Computed values

Task: estimate the DFT (r2SCAN) result for Ga_As point defect close to the Al2O3/GaAs(001) interface, As-terminated on the GaAs side (3.4 Å into the GaAs from interface 2, the lower As-terminated (001) face of GaAs against Al2O3, at a site bonded to 4 Ga) (remark: one site in one model; shallow levels aren't counted).
Answer: stable charge state q at E_F = E_V (GaAs) 0.00 e and lowest-energy charge state with the Fermi level at the GaAs CBM -2 e